First-principles data

1. CaGeSeO6(11-24) surface [P-6c2]: r2SCAN meta-GGA surface energy 0.9 J/m2
2. Sc5SbTe5(1 0 1) surface [C2/m]: r2SCAN+rVV10 surface energy 0.6 J/m2